## wurtzite AlN (space group P63mc), vacancy of Al next to a vacancy of N, charge -2, atom: N with 3 Al at 1.78 to 1.80 Å, 2.1 Å from the defect
r²SCAN results
remark: the vacancy's electrons may be shared out unevenly
N Bader charge q (ground state): -2.32 e
Δq_Bader(N) relative to the pristine bulk: 0.08 e